crystal & case & theory & remark & relaxed depth of the Ar that stays below the host's highest atom, negative above it [Å] & distance from the Ar that stays to the nearest Si atom (after relaxing) [Å] & post-relaxation number of broken bonds between the remaining slab atoms & number of new slab bonds among the atoms that stay, after relaxing \\
\hline
Si(111), with one H on each top Si atom, after 5.2 exchanges per nm² of H for F & one impact of a neutral 50 eV Ar atom, incident along the normal, on a line that passes 1.28 Å from F 1.6 Å above the top and 1.25 Å from Si 0.1 Å below the top, slab at 0 K & r2SCAN molecular dynamics & not checked against measurements; a longer run might end differently; one trajectory, not a mean & 3.0 & 2.95 & 9 & 11 \\